DFT results

Task: estimate the LDA on r2SCAN+rVV10 geometries result for a substrate-free HfO$_{2}$ film with a thickness of 6 cation layers, cut parallel to the (111) plane of the polar Pca21 crystal (polar axis c, with 1 × (OH⁻ added on the positive face and H⁺ added on the negative face), doped with 2 N for O and 1 O vacancy per 45 Å² cell, dopants in the middle layers) (remark: not checked against measurements; the doped film is only metastable; sensitive to the arrangement of H; its sign can depend on which middle layer the dopants took).
Answer: change on doping in the vacuum-level step (polarization's positive face minus polarization's negative face) 0.11 eV